r²SCAN predicts that an As dangling bond (backed by one Al, one Ga and one In) near the interface of Al2O3 on As-terminated In0.5Ga0.5As(001) (1.0 Å into the In0.5Ga0.5As from interface 2, the lower As-terminated (001) face of In0.5Ga0.5As against Al2O3, total charge 0, reaction: As-H → bare As + H in a nearby bond) (remark: one path at one site in one model; the bonds that change differ from those named; not checked against measurements) has a ΔE‡ (forward) of 1.35 eV.
r²SCAN predicts that a Ga atom (bonded to 4 O; 3.89 Å from the defect) at interstitial H (charge -1; as a hydroxyl; nearest metals Zn at 2.4 Å, Zn at 2.5 Å, In at 2.8 Å, In at 2.9 Å and In at 2.9 Å) in amorphous indium gallium zinc oxide with an atomic ratio of In:Ga:Zn = 2:2:1 (remark: not checked against measurements; a learned potential made the glass; metals trap two of the electrons, and in HSE06 such forms are almost never as stable as charge +1; includes a lasting rearrangement of the glass; without the cell's charged background, about 0.2 eV higher per unit of positive charge; with the core hole its sign may differ) has a Ga 1s binding energy shift without final-state effects, relative to the Ga average in the defect-free film of 0.14 eV and an initial-state gallium 1s core-electron binding energy minus that of the same atom without the defect of -0.17 eV.